Relaxed structures from a DFT study of these cases:
- an O vacancy with added H near the interface of Al2O3 on As-terminated In0.5Ga0.5As(001)
- an O vacancy near the interface of Al2O3 on As-terminated In0.5Ga0.5As(001)

They can include metastable forms and reference structures, such as a clean host or a free molecule. Learned potentials proposed many of the starting structures, and made any amorphous part.

A periodic cell (Al58As56Ga24H5In24O80, net moment 1 μB), relaxed in r2SCAN:
247
Lattice="11.849 0 0 0 11.7451 0 -0.5169 -0.4714 31.2563" pbc="T T T"
As 0.954 0.744 0.212
As 7.962 2.1 0.218
As 4.149 4.704 0.183
As 8.115 7.723 0.25
As 10.63 4.797 0.382
H 5.253 5.725 0.414
As 0.649 6.469 0.474
As 3.491 9.356 0.621
As 9.597 9.683 0.642
In 11.794 2.735 1.566
In 5.796 8.7 1.563
Ga 2.653 11.454 1.604
Ga 8.521 -0.008 1.733
In 5.72 2.921 1.668
Ga 8.998 5.908 1.849
Ga 2.613 5.687 1.88
In 11.684 8.572 1.882
As 4.107 1.281 3.015
As 10.077 1.359 3.114
As 7.377 4.387 3.115
As 4.171 7.161 3.175
As 7.256 10.152 3.214
As 1.413 4.091 3.295
As 1.387 10.102 3.294
As 10.125 7.249 3.514
Ga 8.673 2.795 4.581
In 5.643 11.626 4.646
Ga 2.835 2.688 4.677
In 5.692 5.678 4.692
Ga 2.791 8.601 4.673
In 11.57 11.572 4.67
In 11.705 5.605 4.78
Ga 8.639 8.71 4.773
As 1.407 1.247 6.129
As 7.309 1.318 6.091
As 4.112 10.105 6.148
As 4.154 4.158 6.175
As 10.009 4.184 6.167
As 1.441 7.141 6.175
As 7.269 7.179 6.169
As 10.026 10.133 6.216
In 11.653 2.718 7.604
Ga 2.771 5.647 7.612
Ga 8.65 5.695 7.612
In 11.646 8.6 7.63
Ga 2.738 11.529 7.631
Ga 8.647 11.605 7.614
In 5.741 2.714 7.66
In 5.693 8.645 7.654
As 4.121 1.236 9.114
As 10.04 1.271 9.084
As 1.384 4.205 9.08
As 7.309 4.227 9.115
As 4.109 7.115 9.085
As 10.019 7.14 9.1
As 1.389 10.065 9.117
As 7.306 10.124 9.099
Ga 2.745 2.728 10.538
Ga 8.693 2.745 10.54
In 11.593 5.629 10.562
In 5.673 5.665 10.593
Ga 2.74 8.546 10.561
Ga 8.659 8.641 10.565
In 5.718 11.535 10.628
In 11.624 11.541 10.565
As 1.355 1.307 12.013
As 7.342 1.318 12.044
As 1.337 7.088 12.025
As 7.272 7.159 12.024
As 4.142 9.972 12.024
As 10.042 4.131 12.072
As 4.092 4.157 12.064
As 10.044 10.087 12.056
Ga 2.747 11.506 13.337
Ga 8.621 5.64 13.418
Ga 8.724 -0.119 13.513
Ga 2.643 5.575 13.497
In 11.62 8.571 13.517
In -0.208 2.701 13.625
In 5.75 2.747 13.563
In 5.714 8.556 13.627
As 4.116 1.146 14.82
As 1.366 10.166 14.848
As 9.943 7.052 14.893
As 7.386 10.169 14.943
As 3.97 7.014 14.959
As 7.259 4.345 15.057
As 10.087 1.248 15.181
As 1.361 4.149 15.157
Ga 2.801 8.766 16.278
Ga 2.736 2.404 16.431
Ga 8.744 8.655 16.364
In 5.596 11.441 16.418
Ga 8.606 2.832 16.451
In 11.505 5.69 16.497
In 5.45 5.59 16.612
In -0.143 11.414 16.684
As 0.714 7.877 17.536
As 6.551 7.819 17.581
H 8.386 0.266 17.772
As 2.082 0.475 17.819
As 7.272 1.294 17.821
As 4.463 3.425 17.816
As 4.598 9.486 17.875
As 10.582 9.333 18.002
As 9.898 4.534 18.257
H 1.053 7.575 18.982
Al 2.884 3.987 19.438
H 6.231 5.565 19.604
O 9.62 -0.232 19.742
O 1.287 4.705 19.741
O -0.018 1.974 19.94
Al -0.246 3.754 19.864
Al 6.618 8.01 19.981
Al 1.567 1.09 20.087
Al 9.059 5.985 20.123
Al 7.479 1.782 20.248
O 6.89 9.737 20.165
O 4.561 0.438 20.282
Al 10.405 1.063 20.511
O 9.156 2.35 20.522
Al 8.357 10.69 20.544
O 2.689 2.531 20.626
O 3.646 5.182 20.567
Al 4.484 2.069 20.679
O 6.108 2.835 20.685
Al 5.658 10.958 20.721
Al 5.28 5.782 20.851
O 7.901 7.161 20.877
Al 2.011 5.881 21.039
O 5.218 7.566 21.021
O 7.188 0.213 21.051
O 1.223 -0.056 21.331
O 2.551 7.545 21.413
O 11.137 3.871 21.606
O 8.765 4.962 21.554
Al 10.065 8.242 21.649
O 0.312 6.457 21.662
O 9.201 9.829 21.839
O -0.181 9.008 21.899
Al 9.325 3.356 22.017
Al 3.996 8.433 22.034
O 4.729 10.115 22.033
O 10.529 0.764 22.285
O 6.194 5.215 22.306
O 4.39 2.733 22.441
Al 6.173 3.416 22.416
Al 0.772 10.473 22.427
O 1.909 4.798 22.506
Al 1.096 7.887 22.46
O 7.78 2.591 22.607
Al 7.88 6.144 22.636
Al 2.69 3.252 22.733
Al 0.121 5.028 22.652
O 9.456 7.188 22.964
O 2.062 9.423 23.042
Al 9.792 10.82 23.214
O 1.243 2.435 23.332
Al 11.396 1.893 23.36
Al 4.81 11.036 23.604
O 5.899 0.803 23.716
O 10.071 3.042 23.683
O 4.106 7.775 23.716
O -0.368 10.794 23.838
O 8.504 0.023 23.961
Al 7.506 1.482 23.953
O 3.55 0.57 24.116
O 7.127 7.234 24.061
O 1.242 7.354 24.154
O 6.095 3.235 24.255
O 8.297 5 24.282
O 11.431 5.211 24.338
Al 4.651 2.012 24.395
O 6.165 10.072 24.37
O 9.12 9.46 24.501
O 3.237 3.373 24.593
Al 8.873 7.719 24.555
Al 2.633 8.596 24.612
Al 5.464 7.283 24.72
Al 9.893 4.395 24.863
O 3.803 10.023 24.876
Al 7.767 10.459 24.947
Al 6.715 4.69 25.027
O -0.067 1.488 25.068
Al 1.531 2.465 25.211
O 5.175 5.577 25.217
Al -0.102 -0.222 25.422
Al 0.846 6.059 25.352
Al 3.049 -0.234 25.678
O 7.932 1.71 25.741
Al 3.668 4.693 25.774
O 2.53 5.965 25.94
O 9.583 7.005 25.949
O 1.39 10.797 25.945
Al 5.364 9.912 25.999
O 4.969 2.027 26.223
O 1.01 3.793 26.221
O 2.472 1.373 26.27
O 5.384 8.146 26.285
O 9.852 3.533 26.41
O 2.282 8.496 26.359
O 10.317 0.054 26.47
Al 9.575 1.722 26.535
O 7.161 10.303 26.588
Al 6.595 2.379 26.706
O 6.848 4.145 26.687
O 0.331 6.732 26.928
O 4.456 11.187 26.874
Al 10.614 7.584 27.225
O 11.177 9.283 27.269
O 3.56 3.916 27.418
Al 1.168 9.604 27.358
Al 3.543 2.099 27.507
Al 2.185 7.027 27.486
Al 1.135 3.715 27.967
Al 5.249 7.665 28.016
Al 10.644 10.859 27.987
O 3.877 6.578 28.247
O 9.418 1.973 28.316
Al 9.718 3.754 28.258
Al 6.789 4.885 28.289
Al 7.717 10.067 28.263
O 6.934 2.075 28.379
O 6.626 6.62 28.383
O 8.415 8.511 28.39
O 0.488 11.182 28.363
O 1.879 2.188 28.6
Al 4.78 11.28 28.637
O -0.472 4.157 28.652
O 8.489 4.949 28.728
O 1.727 5.338 28.694
O 1.794 8.487 28.681
O 9.079 11.156 28.732
O 10.356 6.802 28.821
O 4.738 9.205 28.754
O 4.483 1.398 28.879
Al 3.666 4.933 28.956
O 6.571 11.23 28.996
Al 8.456 6.891 29.075
Al 8.04 0.865 29.17
O 5.465 4.149 29.187
O 3.006 11.084 29.177
Al 1.581 0.511 29.338
Al -0.055 5.789 29.304
Al 3.101 9.316 29.577
Al 5.713 2.406 29.667
H 9.51 9.419 30.472

A periodic cell (Al58As56Ga24H5In24O80, charge -1), relaxed in r2SCAN:
247
Lattice="11.849 0 0 0 11.7451 0 -0.5169 -0.4714 31.2563" pbc="T T T"
As 0.98 0.754 0.231
As 7.984 2.127 0.178
As 4.183 4.731 0.182
As 8.141 7.73 0.262
As 10.663 4.818 0.391
H 5.284 5.759 0.397
As 0.681 6.489 0.464
As 3.527 9.373 0.63
As 9.628 9.693 0.638
In -0.017 2.759 1.574
In 5.765 2.947 1.648
In 5.835 8.718 1.571
Ga 2.694 11.473 1.611
Ga 8.558 0.013 1.718
Ga 2.65 5.714 1.877
Ga 9.038 5.922 1.864
In 11.724 8.589 1.877
As 4.159 1.304 3.011
As 10.113 1.375 3.114
As 7.419 4.399 3.12
As 4.215 7.179 3.185
As 7.302 10.171 3.219
As 1.462 4.112 3.3
As 1.426 10.118 3.298
As 10.174 7.268 3.519
Ga 8.719 2.81 4.59
Ga 2.889 2.707 4.679
In 5.745 5.698 4.7
Ga 2.836 8.624 4.681
In 5.692 11.649 4.65
In 11.616 11.592 4.674
In 11.755 5.625 4.79
Ga 8.691 8.725 4.783
As 1.464 1.26 6.134
As 7.362 1.333 6.1
As 4.214 4.17 6.182
As 10.066 4.194 6.174
As 1.495 7.16 6.183
As 7.335 7.185 6.183
As 4.158 10.13 6.154
As 10.084 10.145 6.224
In 11.715 2.732 7.616
Ga 2.837 5.667 7.616
Ga 8.721 5.699 7.641
In 5.748 8.662 7.645
Ga 8.705 11.616 7.62
In 5.805 2.734 7.679
In 11.705 8.614 7.652
Ga 2.792 11.551 7.658
As 4.189 1.26 9.138
As 10.105 1.275 9.087
As 1.454 4.225 9.077
As 7.382 4.227 9.145
As 4.185 7.127 9.084
As 10.095 7.146 9.13
As 1.45 10.073 9.146
As 7.363 10.129 9.09
Ga 8.773 2.73 10.575
Ga 2.821 2.778 10.559
In -0.159 5.636 10.598
In 5.756 5.693 10.61
Ga 2.829 8.554 10.578
Ga 8.701 8.644 10.573
In 5.796 11.543 10.638
In 11.664 11.541 10.596
As 1.424 1.331 11.984
As 4.242 9.97 12.038
As 7.429 1.282 12.079
As 10.116 4.143 12.082
As 4.183 4.207 12.095
As 1.471 7.076 12.055
As 7.342 7.173 12.063
As 10.05 10.088 12.069
Ga 2.831 11.54 13.291
In -0.2 8.532 13.44
In 5.869 2.786 13.548
Ga 8.696 5.64 13.462
Ga 8.743 -0.178 13.633
In -0.129 2.701 13.623
Ga 2.81 5.637 13.616
In 5.8 8.571 13.695
As 1.378 10.176 14.682
As 4.26 1.135 14.755
As 10.092 7.017 14.89
As 1.48 4.122 15.145
As 7.368 4.306 15.071
As 7.445 10.068 15.144
As 10.146 1.266 15.174
As 4.119 7.108 15.161
Ga 2.721 8.885 16.242
Ga 2.944 2.424 16.341
In -0.261 5.586 16.522
Ga 8.917 8.502 16.494
In -0.137 11.313 16.512
In 5.633 11.465 16.499
Ga 8.796 2.898 16.568
In 5.715 5.622 16.744
As 0.779 7.834 17.48
H 8.413 0.297 17.797
As 2.062 0.496 17.787
As 7.321 1.346 17.822
As 4.5 3.479 17.858
As 7.436 7.184 17.977
As 10.75 9.366 17.999
As 3.705 10.362 17.953
As 9.987 4.446 18.21
H 1.249 7.63 18.906
Al 2.887 4.042 19.456
H 6.06 5.561 19.636
O 9.59 -0.253 19.73
O 1.273 4.714 19.744
Al -0.232 3.703 19.821
O 0.019 1.907 19.916
Al 8.89 6.309 20.038
Al 6.52 8.07 20.029
Al 1.615 1.069 20.122
O 6.782 9.808 20.076
O 4.535 0.491 20.301
Al 7.475 1.794 20.265
Al 10.396 1.038 20.492
O 9.162 2.337 20.511
Al 8.319 10.67 20.531
O 2.677 2.541 20.58
O 3.602 5.196 20.633
Al 4.476 2.128 20.667
O 6.103 2.852 20.693
Al 5.632 11.023 20.764
Al 5.219 5.88 20.923
O 5.016 7.673 20.932
O 7.183 0.224 21.081
Al 1.955 5.88 21.067
O 7.556 7.189 21.127
O 1.3 -0.094 21.334
O 8.681 5.021 21.429
O 2.464 7.547 21.425
Al 10.05 8.144 21.518
O 11.12 3.859 21.556
O 0.265 6.45 21.693
O 9.154 9.788 21.811
Al 9.29 3.448 21.932
O -0.216 9.018 21.896
Al 3.86 8.515 22.042
O 4.694 10.168 22.051
O 10.567 0.725 22.252
O 4.355 2.75 22.44
Al 6.15 3.449 22.415
O 6.099 5.238 22.376
Al 0.752 10.459 22.409
O 1.848 4.785 22.532
Al 1.026 7.882 22.47
O 7.767 2.627 22.583
Al 0.056 5.013 22.641
Al 7.847 6.169 22.603
Al 2.665 3.268 22.772
O 9.438 7.178 22.971
O 2.079 9.421 23.012
Al 9.777 10.725 23.192
Al 11.361 1.895 23.323
O 1.228 2.399 23.341
O 10.058 3.071 23.619
Al 4.8 11.064 23.616
O 5.901 0.826 23.704
O 4.068 7.795 23.712
O -0.378 10.765 23.834
O 8.515 0 23.93
Al 7.532 1.469 23.894
O 3.551 0.59 24.134
O 8.283 4.99 24.242
O 7.098 7.196 24.153
O 1.188 7.409 24.181
O 6.066 3.264 24.256
O 11.412 5.213 24.344
Al 4.65 2.035 24.385
O 6.149 10.095 24.378
Al 8.86 7.695 24.549
O 9.101 9.442 24.509
O 3.206 3.377 24.603
Al 2.608 8.612 24.615
Al 5.419 7.294 24.724
Al 9.863 4.396 24.824
O 3.782 10.038 24.881
Al 7.762 10.46 24.942
Al 6.682 4.757 24.973
O -0.145 1.496 25.061
Al 1.489 2.453 25.216
O 5.116 5.595 25.233
Al 0.796 6.101 25.35
Al -0.131 -0.229 25.399
Al 3.033 -0.224 25.68
O 7.95 1.722 25.688
Al 3.628 4.702 25.772
O 2.476 5.964 25.941
O 1.366 10.806 25.943
O 9.574 7.008 25.963
Al 5.35 9.926 26
O 4.963 2.04 26.217
O 0.981 3.761 26.243
O 2.446 1.374 26.279
O 5.347 8.164 26.29
O 9.845 3.545 26.376
O 2.268 8.506 26.368
O 10.301 0.033 26.465
Al 9.602 1.726 26.477
Al 6.606 2.418 26.632
O 6.849 4.185 26.64
O 7.154 10.308 26.588
O 4.441 11.197 26.88
O 0.31 6.739 26.957
Al 10.59 7.597 27.238
O 11.171 9.287 27.288
O 3.54 3.92 27.415
Al 1.157 9.613 27.364
Al 3.543 2.104 27.493
Al 2.169 7.034 27.485
Al 1.125 3.707 27.978
Al 5.235 7.675 28.013
Al 10.639 10.868 27.986
Al 9.709 3.762 28.208
Al 6.785 4.899 28.249
O 3.863 6.583 28.241
O 9.427 1.976 28.269
O 6.939 2.09 28.314
Al 7.711 10.076 28.26
O 6.616 6.632 28.386
O 8.41 8.521 28.401
O 0.481 11.19 28.376
O 1.878 2.19 28.618
O 11.36 4.163 28.648
Al 4.778 11.294 28.636
O 8.481 4.949 28.711
O 1.719 5.331 28.702
O 1.79 8.497 28.692
O 9.075 11.162 28.734
O 10.339 6.81 28.836
O 4.737 9.212 28.764
O 4.484 1.409 28.872
Al 3.66 4.936 28.945
O 6.568 11.247 28.989
Al 8.047 0.889 29.118
Al 8.444 6.895 29.074
O 5.467 4.156 29.157
O 3.007 11.093 29.187
Al 1.582 0.517 29.342
Al -0.065 5.797 29.286
Al 5.736 2.416 29.615
Al 3.102 9.325 29.58
H 9.536 9.418 30.465

A periodic cell (Al58As56Ga24H5In24O80, charge +1), relaxed in r2SCAN:
247
Lattice="11.849 0 0 0 11.7451 0 -0.5169 -0.4714 31.2563" pbc="T T T"
As 0.949 0.721 0.227
As 7.949 2.096 0.23
As 4.134 4.69 0.177
As 8.122 7.722 0.258
As 10.626 4.769 0.381
H 5.24 5.708 0.41
As 0.64 6.447 0.478
As 3.491 9.332 0.621
As 9.61 9.676 0.649
In 11.796 2.715 1.577
In 5.801 8.689 1.566
Ga 2.656 11.428 1.611
Ga 8.527 -0.025 1.747
In 5.719 2.899 1.679
Ga 9.004 5.883 1.85
Ga 2.612 5.666 1.888
In 11.692 8.55 1.891
As 4.116 1.248 3.024
As 10.087 1.334 3.129
As 7.386 4.362 3.125
As 4.185 7.136 3.181
As 7.272 10.12 3.228
As 1.424 4.063 3.305
As 1.4 10.073 3.308
As 10.138 7.215 3.517
Ga 8.687 2.766 4.594
Ga 2.85 2.655 4.682
In 5.709 5.653 4.701
Ga 2.811 8.571 4.684
In 11.586 11.543 4.679
In 5.661 11.595 4.655
In 11.72 5.577 4.789
Ga 8.661 8.671 4.783
As 1.434 1.207 6.144
As 7.337 1.275 6.105
As 4.182 4.115 6.183
As 10.04 4.142 6.183
As 1.47 7.1 6.188
As 7.309 7.127 6.186
As 4.14 10.067 6.166
As 10.057 10.087 6.226
In 11.688 2.68 7.619
Ga 2.805 5.601 7.618
Ga 8.692 5.643 7.635
In 11.684 8.56 7.642
Ga 2.767 11.49 7.648
Ga 8.681 11.555 7.618
In 5.768 2.668 7.669
In 5.735 8.599 7.653
As 4.159 1.189 9.14
As 10.086 1.208 9.092
As 1.434 4.152 9.102
As 7.352 4.158 9.135
As 4.166 7.056 9.084
As 10.077 7.088 9.127
As 1.433 10.011 9.144
As 7.351 10.068 9.11
Ga 8.733 2.658 10.548
Ga 2.791 2.682 10.572
In 5.713 5.593 10.597
In 11.665 5.584 10.588
Ga 2.822 8.497 10.556
Ga 8.71 8.587 10.57
In 5.753 11.464 10.632
In 11.666 11.492 10.587
As 1.423 1.23 12.042
As 1.482 7.012 12.038
As 7.304 7.107 12.025
As 7.378 1.22 12.068
As 4.169 4.091 12.114
As 10.089 4.06 12.054
As 4.209 9.896 12.064
As 10.087 10.022 12.088
Ga 8.642 5.556 13.36
Ga 2.83 11.441 13.377
In -0.066 8.544 13.453
In -0.156 2.645 13.605
In 5.793 2.631 13.602
Ga 2.794 5.548 13.575
Ga 8.728 11.518 13.554
In 5.771 8.465 13.67
As 10.131 6.901 14.745
As 4.189 1.03 14.911
As 1.448 10.115 14.898
As 7.333 4.256 15.04
As 10.084 1.206 15.133
As 1.455 4.08 15.12
As 7.382 10.048 15.088
As 4.095 6.989 15.156
Ga 9.209 8.714 15.99
Ga 2.713 2.319 16.43
Ga 2.815 8.727 16.426
Ga 8.683 2.782 16.47
In -0.233 5.585 16.456
In -0.099 -0.251 16.598
In 5.529 5.343 16.659
In 5.56 11.314 16.653
As 0.728 7.798 17.535
H 8.408 0.254 17.821
As 7.291 1.276 17.833
As 10.663 9.338 17.824
As 2 0.508 17.856
As 4.414 3.283 17.861
As 10.044 4.339 18.134
As 4.172 9.714 18.204
As 6.747 6.3 18.82
H 0.978 7.569 19.011
Al 2.872 4.065 19.417
H 9.895 7.953 19.375
Al 5.822 8.433 19.41
O 9.592 -0.251 19.74
O 1.276 4.771 19.723
Al -0.212 3.742 19.845
Al 8.881 5.779 19.781
O -0.031 1.975 20.029
O 6.784 9.809 20.02
Al 1.568 1.129 20.139
O 9.649 7.413 20.184
O 4.534 0.562 20.289
Al 7.449 1.808 20.252
Al 10.362 1.062 20.501
O 9.13 2.372 20.517
O 3.667 5.304 20.483
Al 8.277 10.691 20.496
Al 4.475 2.208 20.592
O 2.645 2.62 20.639
O 6.125 2.927 20.647
Al 5.594 11.057 20.728
Al 5.285 6.011 20.764
Al 1.998 5.951 21.013
O 5.104 7.77 20.992
O 7.162 0.239 21.07
O 1.238 -0.016 21.384
O 8.673 5.093 21.444
O 2.49 7.611 21.395
O 11.067 3.986 21.535
O 0.264 6.506 21.671
Al 10.023 8.298 21.705
O 9.125 9.855 21.818
O -0.23 9.048 21.904
Al 9.292 3.455 21.954
O 4.678 10.231 22.048
Al 3.879 8.572 22.066
O 6.181 5.336 22.217
O 10.496 0.744 22.27
O 4.375 2.842 22.384
Al 6.121 3.508 22.379
Al 0.739 10.509 22.446
O 1.909 4.861 22.462
Al 1.054 7.922 22.453
O 7.75 2.703 22.594
Al 0.118 5.05 22.626
Al 2.662 3.294 22.675
Al 7.853 6.009 22.809
O 9.221 7.248 22.897
O 2.063 9.458 23.008
Al 9.742 10.884 23.174
Al 11.375 1.895 23.32
O 1.184 2.53 23.276
O 10.068 3.078 23.615
Al 4.781 11.128 23.61
O 5.87 0.897 23.707
O 4.046 7.826 23.722
O 11.424 10.787 23.841
Al 7.48 1.566 23.931
O 8.475 0.098 23.951
O 3.521 0.644 24.12
O 6.042 3.342 24.221
O 7.049 7.148 24.173
O 1.177 7.444 24.158
O 8.278 4.959 24.282
O 11.399 5.257 24.31
Al 4.621 2.091 24.393
O 6.129 10.154 24.369
O 9.042 9.507 24.465
O 3.187 3.402 24.567
Al 8.768 7.784 24.57
Al 2.589 8.657 24.627
Al 5.361 7.292 24.756
Al 9.908 4.373 24.854
O 3.765 10.083 24.868
Al 7.729 10.544 24.943
O -0.055 1.479 25.002
Al 6.657 4.749 25.074
Al 1.505 2.489 25.179
O 5.09 5.595 25.258
Al 0.78 6.149 25.339
Al -0.14 -0.208 25.414
Al 3.016 -0.184 25.679
O 7.878 1.76 25.736
Al 3.578 4.709 25.779
O 2.454 5.997 25.926
O 9.555 7.064 25.911
O 1.36 10.818 25.929
Al 5.33 9.958 25.993
O 4.931 2.1 26.218
O 0.963 3.79 26.209
O 2.435 1.41 26.273
O 5.331 8.194 26.291
O 9.827 3.538 26.403
O 2.257 8.528 26.37
O 10.288 0.107 26.466
Al 9.506 1.745 26.558
O 7.137 10.335 26.583
Al 6.552 2.416 26.73
O 6.829 4.181 26.707
O 0.273 6.789 26.918
O 4.429 11.233 26.873
Al 10.552 7.638 27.229
O 11.139 9.332 27.258
O 3.486 3.943 27.426
Al 1.134 9.638 27.362
Al 3.495 2.127 27.519
Al 2.132 7.053 27.493
Al 1.104 3.737 27.953
Al 5.202 7.699 28.022
Al 10.617 10.904 27.988
O 3.834 6.604 28.239
O 9.366 2.002 28.328
Al 9.684 3.778 28.273
Al 6.754 4.927 28.309
Al 7.697 10.084 28.254
O 6.89 2.094 28.396
O 6.589 6.662 28.39
O 8.416 8.529 28.356
O 0.461 11.22 28.355
O 1.842 2.212 28.611
O 11.345 4.182 28.641
Al 4.747 11.299 28.641
O 8.457 4.981 28.734
O 1.679 5.38 28.679
O 1.749 8.517 28.687
O 9.048 11.182 28.728
O 10.326 6.828 28.821
O 4.699 9.238 28.756
O 4.447 1.421 28.88
Al 3.623 4.963 28.959
O 6.543 11.241 28.994
Al 8.433 6.922 29.087
Al 7.989 0.874 29.185
O 5.423 4.176 29.177
O 2.974 11.105 29.183
Al 1.553 0.535 29.348
Al -0.091 5.81 29.306
Al 3.063 9.338 29.584
Al 5.666 2.435 29.684
H 9.524 9.414 30.478

A periodic cell (Al58As56Ga24H5In24O80, charge +1), relaxed in r2SCAN:
247
Lattice="11.849 0 0 0 11.7451 0 -0.5169 -0.4714 31.2563" pbc="T T T"
As 0.949 0.718 0.231
As 7.956 2.092 0.238
As 4.142 4.688 0.181
As 8.129 7.725 0.261
As 10.638 4.773 0.383
H 5.248 5.707 0.408
As 0.654 6.451 0.483
As 3.494 9.332 0.63
As 9.62 9.678 0.65
In 11.805 2.717 1.578
In 5.806 8.691 1.57
Ga 2.661 11.43 1.615
In 5.727 2.901 1.686
Ga 8.537 -0.024 1.751
Ga 2.623 5.668 1.892
Ga 9.014 5.886 1.85
In 11.702 8.554 1.893
As 4.124 1.251 3.025
As 10.097 1.338 3.129
As 7.397 4.366 3.123
As 4.196 7.137 3.183
As 7.281 10.123 3.227
As 1.434 4.065 3.305
As 1.409 10.076 3.311
As 10.149 7.219 3.517
Ga 8.698 2.771 4.593
Ga 2.86 2.659 4.684
In 5.721 5.657 4.702
Ga 2.822 8.575 4.684
In 11.597 11.55 4.68
In 5.671 11.6 4.654
In 11.733 5.581 4.787
Ga 8.672 8.676 4.782
As 1.444 1.212 6.142
As 7.348 1.282 6.101
As 4.193 4.12 6.18
As 10.051 4.149 6.178
As 1.48 7.106 6.185
As 7.321 7.135 6.182
As 4.151 10.073 6.162
As 10.068 10.094 6.223
In 11.698 2.687 7.615
Ga 2.817 5.608 7.614
Ga 8.706 5.652 7.63
In 5.748 8.607 7.649
In 11.696 8.569 7.639
Ga 2.778 11.496 7.644
Ga 8.694 11.564 7.615
In 5.781 2.675 7.666
As 4.17 1.195 9.131
As 10.097 1.219 9.088
As 1.444 4.161 9.094
As 7.367 4.168 9.126
As 4.179 7.064 9.078
As 10.087 7.099 9.121
As 1.445 10.019 9.139
As 7.365 10.076 9.102
Ga 8.746 2.672 10.545
Ga 2.802 2.69 10.561
In -0.172 5.596 10.58
In 5.731 5.602 10.588
Ga 2.836 8.505 10.55
Ga 8.723 8.6 10.565
In -0.171 11.501 10.582
In 5.766 11.472 10.621
As 1.439 1.24 12.032
As 10.102 4.078 12.049
As 1.494 7.022 12.026
As 7.317 7.12 12.016
As 7.385 1.233 12.054
As 4.183 4.1 12.096
As 4.228 9.905 12.054
As 10.098 10.035 12.081
Ga 8.66 5.581 13.357
In -0.053 8.554 13.444
Ga 2.849 11.45 13.364
Ga 8.736 11.538 13.54
In 5.795 2.636 13.589
In -0.137 2.663 13.592
Ga 2.812 5.557 13.555
In 5.786 8.476 13.666
As 10.143 6.928 14.745
As 4.2 1.034 14.911
As 1.47 10.127 14.876
As 7.326 4.273 15.021
As 10.101 1.224 15.105
As 1.494 4.082 15.103
As 4.093 7.004 15.146
As 7.405 10.057 15.071
Ga 9.258 8.767 16
Ga 2.713 2.3 16.438
Ga 8.682 2.789 16.422
In -0.175 5.614 16.416
Ga 2.801 8.735 16.429
In 5.508 5.338 16.637
In 5.574 11.297 16.631
In -0.13 11.45 16.566
As 0.71 7.835 17.543
H 8.425 0.26 17.793
As 7.303 1.276 17.797
As 1.946 0.517 17.853
As 4.396 3.288 17.885
As 10.649 9.377 17.865
As 10.07 4.355 18.06
As 4.176 9.722 18.198
As 6.704 6.25 18.824
H 0.977 7.581 19.011
Al 2.832 4.064 19.425
Al 9.019 6.08 19.44
Al 5.816 8.421 19.401
O 9.578 -0.251 19.745
O 1.242 4.776 19.744
Al -0.267 3.783 19.855
O 6.777 9.79 20.017
Al 1.529 1.148 20.133
O -0.063 2.019 20.066
Al 7.445 1.755 20.21
O 9.631 7.459 20.18
O 4.572 0.577 20.277
Al 10.354 1.051 20.511
Al 4.486 2.228 20.549
O 9.107 2.355 20.528
O 3.638 5.3 20.494
Al 8.287 10.643 20.497
O 2.629 2.614 20.641
O 6.17 2.922 20.666
Al 5.6 11.047 20.722
Al 5.244 6.011 20.78
H 7.71 4.732 20.895
Al 1.972 5.953 21.032
O 5.094 7.766 20.994
O 7.173 0.211 21.068
O 8.531 5.013 21.347
O 1.198 -0.009 21.371
O 2.485 7.609 21.412
O 10.975 4.064 21.537
Al 10.014 8.261 21.625
O 0.268 6.511 21.691
O 9.117 9.835 21.837
O -0.244 9.05 21.929
Al 9.303 3.369 21.992
O 4.676 10.233 22.049
Al 3.87 8.576 22.072
O 6.177 5.316 22.215
O 10.471 0.755 22.283
O 4.367 2.841 22.358
Al 6.099 3.462 22.416
Al 0.73 10.505 22.44
O 1.88 4.831 22.465
Al 1.042 7.932 22.465
Al 0.095 5.061 22.639
O 7.753 2.701 22.655
Al 2.647 3.266 22.655
Al 7.813 6.049 22.843
O 9.227 7.193 22.897
O 2.063 9.467 23.013
Al 9.742 10.844 23.182
O 1.182 2.494 23.282
Al 11.38 1.853 23.357
O 10.092 3.066 23.639
Al 4.785 11.121 23.615
O 5.869 0.897 23.714
O 4.047 7.825 23.727
O 11.429 10.809 23.845
O 8.483 0.064 23.972
Al 7.49 1.522 23.952
O 3.522 0.634 24.13
O 6.002 3.345 24.239
O 7.045 7.158 24.179
O 1.176 7.451 24.17
O 8.267 4.951 24.271
O 11.395 5.259 24.326
Al 4.612 2.078 24.422
O 6.134 10.149 24.378
O 9.061 9.479 24.481
O 3.184 3.387 24.569
Al 8.801 7.758 24.567
Al 2.587 8.659 24.634
Al 5.354 7.293 24.77
Al 9.905 4.376 24.871
O 3.77 10.077 24.875
O -0.052 1.474 25.042
Al 7.739 10.507 24.956
Al 6.648 4.734 25.088
Al 1.513 2.481 25.189
O 5.09 5.596 25.269
Al 0.78 6.154 25.347
Al -0.138 -0.22 25.433
Al 3.019 -0.195 25.69
O 7.879 1.749 25.746
Al 3.573 4.7 25.781
O 2.454 5.991 25.929
O 9.565 7.03 25.918
O 1.364 10.805 25.937
Al 5.333 9.953 26.003
O 4.935 2.085 26.238
O 0.97 3.782 26.216
O 2.442 1.4 26.283
O 5.332 8.19 26.303
O 9.821 3.533 26.413
O 2.265 8.521 26.38
O 10.284 0.092 26.478
Al 9.512 1.735 26.569
O 7.141 10.318 26.594
Al 6.556 2.403 26.746
O 6.834 4.17 26.717
O 0.276 6.786 26.929
O 4.433 11.225 26.884
Al 10.549 7.627 27.241
O 11.141 9.321 27.264
O 3.49 3.935 27.429
Al 1.137 9.627 27.372
Al 3.498 2.118 27.534
Al 2.136 7.045 27.502
Al 1.107 3.729 27.96
Al 5.203 7.692 28.033
Al 10.618 10.891 27.999
O 3.837 6.595 28.245
O 9.372 1.992 28.337
Al 9.686 3.769 28.287
Al 6.756 4.922 28.318
O 8.434 8.514 28.348
Al 7.703 10.069 28.264
O 6.895 2.083 28.409
O 6.592 6.657 28.398
O 0.463 11.211 28.36
O 1.847 2.204 28.619
O 11.349 4.173 28.647
O 8.459 4.973 28.742
O 1.683 5.371 28.685
O 1.751 8.508 28.696
O 9.051 11.169 28.741
Al 4.75 11.289 28.652
O 10.33 6.816 28.832
O 4.701 9.23 28.768
O 4.452 1.411 28.894
Al 3.626 4.955 28.964
O 6.548 11.227 29.002
Al 8.44 6.913 29.098
Al 7.992 0.861 29.198
O 5.426 4.167 29.181
O 2.975 11.097 29.187
Al -0.086 5.8 29.316
Al 1.555 0.526 29.356
Al 3.064 9.331 29.593
Al 5.67 2.428 29.697
H 9.537 9.412 30.48
